Simulation summary

| formula | system | functional | remark | solution energy (taking up hexagonal Nd2O3 and giving off monoclinic HfO2) [eV per Nd] |
|---|---|---|---|---|
| Pca2_1 HfO2 (001) slab in vacuum (6 cation layers) | polar along c, 1×2 in-plane supercell, 2 ion pairs adsorbed (OH⁻ on the positive side, H⁺ on the negative side), 2 substitutional neodymium on hafnium sites and 1 oxygen vacancy per 52 Å² supercell, dopants in the cation plane nearest the negative polar surface | PBEsol on r2SCAN+rVV10 geometries | not checked against measurements | -0.602 |